Simulation summary

1. InNiPdTi [F-43m, #216]: HSE06 volume 15.2 Å³ per atom